Simulation summary

MACE-MPA-0 (machine-learned potential) predicts that BaSrTiNbO6 in F-43m has an enthalpy of formation of -3.10 eV/atom.